Calculated properties

Compound; Case; Functional; Remark; Result
InGaZnO4 in the amorphous phase; "Zn atom (bonded to 5 O; 2.81 Å from the defect) at an O vacancy holding one H (charge -1; as H on metal; the missing O was bonded to 3 In and 1 Zn; nearest metals Zn at 1.7 Å, In at 2.0 Å, In at 2.3 Å, In at 2.3 Å and Zn at 3.0 Å)"; HSE06 on r2SCAN geometries; "such values missed their lab check; a learned potential made the glass; it may ionize in a larger cell; metals trap two of the electrons, and in HSE06 such forms are almost never as stable as charge +1"; ⁶⁷Zn NMR quadrupolar coupling parameter C_Q 25.1 MHz
amorphous SiO2 with 4.1 OH per nm²; "reaction O-[C4H12NSi]* + HfI4 → O-HfI3* + [C4H12NSi]I at a full inhibitor layer of bis(dimethylamino)dimethylsilane (bound by SiMe2(NMe2)2 + H* → SiC4H12N* + C2H7N; 2.1 per nm²), 1.45 nm² cell, gas at 10 Pa"; transition-state theory on HSE06-D3(BJ)//r2SCAN+rVV10; "not checked against measurements; one patch of a glass that a learned potential made; the slab has a lower form; with estimated vibrations"; "log10 of the net rate per site in s⁻¹ at 150 °C, ignoring competing reactions -10.5; log10 of the net rate per site in s⁻¹ at 250 °C, ignoring competing reactions -8.9; log10 of the net rate per site in s⁻¹ at 350 °C, ignoring competing reactions -7.7"